{"compound": "Al1 Ga1 N1 Sb1", "space_group": "R3m, No. 160", "method": "rev-vdW-DF2", "energy of formation [eV/atom]": -0.2}